Computed values

[DFT (LDA)] monoclinic In3NAsSb(010) surface (Cm, monoclinic), 4.1 Å film: electron affinity (EA) = 3.70 eV
[DFT-PBEsol] monoclinic SrGeV2O8(110) surface (C2/m, monoclinic), 9.2 Å film: electron affinity (EA) = 5.71 eV
[DFT (LDA)] ScSe2, 2D sheet: electron affinity (EA) = 4.64 eV
[HSE06+D3] monoclinic ScSb5Se3Te6 (Cm, monoclinic), 2D sheet, 1 layer (remark: doubtful): electron affinity (EA) = 4.21 eV
[WC] tetragonal ordered In0.2Al0.8P0.2Sb0.8(100) surface (I-4, tetragonal), 14.4 Å film: electron affinity (EA) = 4.32 eV
[DFT-HSE06] trigonal Ce2O2S(11-20) surface (P-3m1, trigonal), 5.9 Å film (remark: doubtful): electron affinity (EA) = 1.97 eV
[HISS+SOC] rhombohedral SrIn2SnO6(11-20) surface (R-3, rhombohedral), 8.3 Å film: electron affinity (EA) = 3.87 eV
[vdW-DF3-opt2] rhombohedral CaGeO3(11-20) surface (R-3, rhombohedral), 7.7 Å film: electron affinity (EA) = 3.56 eV
[DFT-PBEsol] rhombohedral ZnPbF6(10-10) surface (R-3, rhombohedral), 7.6 Å film: electron affinity (EA) = 7.80 eV
[DFT-PBEsol] monoclinic ordered Zr0.5Ti0.5O2(001) surface (C2/m, monoclinic), 7.2 Å film: electron affinity (EA) = 3.30 eV
[HISS] ZrSn2S5Se (Cm), sheet, 2 layers: electron affinity (EA) = 5.45 eV
[DFT (LDA)] monoclinic ZrSnO4(001) surface (C2/c, monoclinic), 5.7 Å film: electron affinity (EA) = 4.29 eV
[DFT (LDA)] monoclinic AgZnGaS3(010) surface (Cm, monoclinic), 3.8 Å film: electron affinity (EA) = 3.80 eV
[DFT-HSE06] monoclinic ordered In0.25Al0.75P(010) surface (Cm, monoclinic), 7.9 Å film: electron affinity (EA) = 3.55 eV
[DFT (LDA)] orthorhombic ordered Hg0.5Zn0.5Te(100) surface (Pmn2_1, orthorhombic), 4.4 Å film: electron affinity (EA) = 3.58 eV
[r²SCAN+rVV10] monoclinic SrO2(010) surface (C2/c, monoclinic), 7.6 Å film: electron affinity (EA) = 1.30 eV